{"compound": "Mn₂YGe₂", "space_group": "I4/mmm, tetragonal", "method": "HSE06", "total magnetic moment per atom [μ_B/atom]": 1.60}
{"compound": "Ir₄Ti₃HfY₂", "space_group": "C222, orthorhombic", "system": "-0.8% [100] uniaxial strain", "method": "PBEsol", "remark": "without LO-TO splitting", "top zone-centre optical mode [cm⁻¹]": 329}